Calculated properties

Compound  Symmetry  System  Method  Remark  Log10 of N's tracer diffusion coefficient (or its upper limit) at 1200 K with 2% of its sites empty, in dynamics under a universal potential [cm²/s]
rhombohedral Be3Ti5Ta2N9  #160  element: N, temperature: 1200, vacancies: 2  PET-MAD, by classical dynamics  an upper limit  -8.17